First-principles data

We ran SCAN on Al5 Pt1 (P-3m1) (cell parameters taken from NiAl$_5$) and found that its calculated VBM–CBM gap is 0.00 eV. We ran mBEEF on Co2 Fe1 Ni5 (P2/m) and found that its calculated VBM–CBM gap is 0.00 eV. When Al2 As2 N3 P1 (Pmm2) is calculated with HSE06, the calculated VBM–CBM gap is 0.00 eV. We ran DD-RSH-CAM on F1 H1 Hg1 O1 (Pnma) and found that its calculated VBM–CBM gap is 3.70 eV. We ran HSEsol on SiGe (P4322) and found that its calculated VBM–CBM gap is 0.89 eV. Measurements on Si0.5Ge0.5 (alloy, amorphous) find an optical gap of 1.45 eV (film, hydrogenated a-Si,Ge:H, about 50 at.% Ge, glow discharge, Tauc plot). We ran DD-r2SCANH on FrBa2F5 (I4/mmm) and found that its calculated VBM–CBM gap is 10.46 eV. We ran HSE06 on Cs2 H4 Mg1 (I4/mmm) and found that its calculated VBM–CBM gap is 3.96 eV. When Se5 Sn4 Sr1 (Immm) is calculated with r2SCAN, the calculated VBM–CBM gap is 0.34 eV. We ran PBEsol+D3(BJ) on Ag2 As3 Cu1 Sr3 (R32) (ε$_{biax}$ = -1% in the (10-10) plane) and found that its calculated VBM–CBM gap is 0.00 eV. We ran HSE03 on ZrS (P4/nmm) and found that its calculated VBM–CBM gap is 0.00 eV. When ZrS (NaCl type, Fm-3m) is measured, the band gap is 0 eV (a metal, no gap). When Cs1 Li1 Mn1 Te2 (I-4m2) (ε$_{biax}$ = -1.6% in the (001) plane) is calculated with GW (G0W0@r2SCAN) (remark: not the ground state), the calculated VBM–CBM gap is 2.92 eV. We ran optPBE-vdW on Ge1 S1 Sc4 Te6 (P-3m1) and found that its calculated VBM–CBM gap is 0.23 eV.